Calculated properties

GaAlBi$_{2}$ (#122) by r2SCAN+rVV10 → net moment 0.00 μB/atom
CoTaTe2 (P21/c) by r2SCAN+rVV10 → net moment 0.00 μB/atom
Ca$_{2}$TiWO$_{6}$ (#14) by r2SCAN+U → net moment 0.00 μB/atom
TaVGa (#74) by DFT (r2SCAN) → net moment 0.00 μB/atom